Computed values

Fe2PdNi (space group I4/mmm), (100) surface, 7.2 Å film
functional: rMS-RPBEl
density of states within about 0.2 eV of the Fermi level: 0.827 states/eV per atom
spin polarisation near the Fermi level: -66.39 %
largest spin moment on one atom: 3.138 μB

Ta8Sn (space group I4/mmm), (100) surface, 9.8 Å film
functional: r2SCAN
mean distance to the nearest neighbour: 2.778 Å
distance between the film's outermost nuclei: 7.896 Å
shortest distance between two atoms: 2.673 Å

rhombohedral Al₂As₃Ga₃N₂ (space group #160), (11-20) slab, 7.3 Å film
functional: HSE06
calculated band gap: 1.88 eV

hexagonal AuC₂Li (space group #187), (11-20) slab, 13.1 Å film
functional: HISS+SOC
remark: doubtful: it includes the strain energy of another functional's geometry
surface energy: 0.26 J/m²

hexagonal BPt₂Yb (space group #180), V_Yb (q = 0) defect, 36-atom cell, from the pure elements
functional: SevenNet-0 (machine-learned potential)
formation energy: 3.35 eV

ScHfIr2 (space group P4/mmm), (110) surface, 4.4 Å film
functional: r2SCAN
remark: doubtful
density of states within about 0.2 eV of the Fermi level: 0.585 states/eV per atom

orthorhombic Co₂NiPt₆ (space group #69), Ni_Co (q = 0) defect, 27-atom cell
functional: PBEsol
density of states within about 0.4 eV of the Fermi level: 1.172 states/eV per atom
spin polarisation near the Fermi level: -40.29 %
net spin moment of the cell: 19.95 μB
largest spin moment on one atom: 2.073 μB

orthorhombic ordered Sc₀.₆In₀.₂Ga₀.₂N (space group #44), (010) slab, 9.0 Å film
functional: LDA
calculated band gap: 0.87 eV

CoNi2Zn (space group R-3m), (10-10) surface, 5.8 Å film
functional: r2SCAN
density of states within about 0.2 eV of the Fermi level: 0.929 states/eV per atom
spin polarisation near the Fermi level: -61.32 %
largest spin moment on one atom: 2.086 μB

rhombohedral CuNiSr₂ (space group #160)
functional: r2SCAN
density of states within about 0.4 eV of the Fermi level: 0.666 states/eV per atom

trigonal Mo₂Te₈VW (space group #156)
functional: HSEsol
calculated widest gap near the Fermi level: 0.467 eV
calculated gap between filled and empty levels: 0.467 eV
largest spin moment on one atom: 1.451 μB

β-aluminium titanate (space group #63), Mn_Ti defect, 1 in 6
functional: OFR2
net spin moment of the cell: 3 μB
largest spin moment on one atom: 2.648 μB

tetragonal FePt₄ (space group #87)
functional: PET-OMat-S (machine-learned potential)
formation energy: -0.14 eV per atom

orthorhombic Co₅MoPtTa (space group #38), Nb_Ta defect, 1 in 4
functional: r2SCAN
lattice constant a: 4.236 Å
lattice constant b: 5.261 Å
lattice constant c: 8.907 Å
mean distance from the doped site to its 12 nearest neighbours: 2.616 Å
change in volume per atom: 0.052 %

orthorhombic CsF₃Na₂ (space group #71)
functional: r2SCAN
formation energy: -2.89 eV per atom

monoclinic KS₄SiY (space group #4), Hf_Y defect, 1 in 4
functional: LDA
net spin moment of the cell: 0.995 μB
largest spin moment on one atom: 0.428 μB

monoclinic copper(II) hexafluorozirconate (space group #12), (100) slab, 8.6 Å film
functional: r2SCAN+rVV10
ionization energy: 7.95 eV

orthorhombic cesium bromodiiodide (space group #62), (001) slab, 14.5 Å film
functional: PBEsol+D3(BJ)
calculated band gap: 1.95 eV

tetragonal AlAs₇Ga₆ (space group #119), P_As defect (site 4 of 4), 1 in 14
functional: r2SCAN
lattice constant a: 3.999 Å
lattice constant c: 39.54 Å
mean distance from the doped site to its 4 nearest neighbours: 2.391 Å
change in volume per atom: -0.813 %

tetragonal Co₅Rh₄ (space group #139)
functional: HSE06
calculated band gap: 0.00 eV

trigonal BaGa₂Ge₂ (space group #164), (10-11) slab, 6.7 Å film
functional: r2SCAN
surface energy: 0.41 J/m²

hexagonal lutetium scandate (space group #194), (11-20) slab, 3.5 Å film
functional: r2SCAN
calculated band gap: 3.79 eV

LaYSbO2 (space group I4mm), N substituting for O, 1 in 10
functional: r2SCAN+D3(BJ)-ATM
substitution energy: 4.61 eV

Mg3SSe2 (space group Cc), (010) surface, 12.4 Å film
functional: N12-SX
remark: doubtful: it includes the strain energy of another functional's geometry
surface energy: 0.54 J/m²

orthorhombic strontium orthogermanate (space group #40), La_Sr defect (15-fold site), 1 in 8
functional: r2SCAN+rVV10
net spin moment of the cell: 1 μB
largest spin moment on one atom: 0.168 μB

monoclinic Ca₂Rh₂Sb (space group #15)
functional: r2SCAN
volume: 21.9 Å³ per atom

tetragonal CoPdPtV (space group #119)
functional: SevenNet-l3i5 (machine-learned potential)
remark: without LO-TO splitting
highest zone-center phonon: 219 cm⁻¹

hexagonal bismuth(III) phosphate (space group #152), As_P defect, 1 in 6
functional: r2SCAN+D3(BJ)
calculated widest gap near the Fermi level: 4.598 eV
calculated gap between filled and empty levels: 4.598 eV
expt.: undoped BiPO4 (phase not stated): band gap = 3.85 eV

rhombohedral neptunyl(VI) fluoride (space group #166)
functional: HISS
largest spin moment on one atom: 0.822 μB

cubic CoInRhSc (space group #216), V_Sc (q = 0) defect, 32-atom cell
functional: HSE06
density of states within about 0.4 eV of the Fermi level: 0.251 states/eV per atom

orthorhombic Cd₂MgTe₆Zn₃ (space group #25), Cd_Te (q = 0) defect (site 3 of 6), 24-atom cell, from the pure elements
functional: WC
remark: doubtful: it includes the strain energy of another functional's geometry
formation energy: 3.51 eV

Nb₂Se₆Ti, P_Se defect (next to 1 Nb and 2 Ti) in a sheet, 1 in 18
functional: HSE06
density of states within about 0.4 eV of the Fermi level: 0.337 states/eV per atom